1. Fe2CrCSn (P4/mmm), -1.5% uniaxial strain along [001]: PET-OMat-S (machine-learned potential) lowest optical phonon at the zone centre (negative if imaginary) 119.0 cm⁻¹
2. rhombohedral Pb3CdS2Se2 (R3m), +3.6% shear deformation between [11-20] and [1-100]: DFT (LDA) lowest optical phonon at the zone centre (negative if imaginary) 39.87 cm⁻¹